## chalcopyrite magnesium germanium arsenide (110) with a monoclinic tantalum diarsenide (20-1) overlayer
r2SCAN+rVV10 results
shortest distance across: 2.50 Å
interface dipole: 0.58 eV

## gallium antimonide/In0.375Al0.625Sb heterostructure on a (110) GaSb substrate
HSE06 + spin-orbit coupling results
electron barrier from the first layer into the second: 0.227 eV
hole barrier from the first layer into the second: 0.092 eV
calculated first layer's gap: 0.593 eV
calculated second layer's gap: 0.912 eV

## cobalt monosilicide contact on silicon(111)
r²SCAN results
interface energy: 1.52 J/m²

## hexagonal InGaO3(11-20) with a NaCl-type thorium monophosphide (100) overlayer
r2SCAN+rVV10 results
remark: this method failed a lab check: work of separation
work of separation: 2.50 J/m²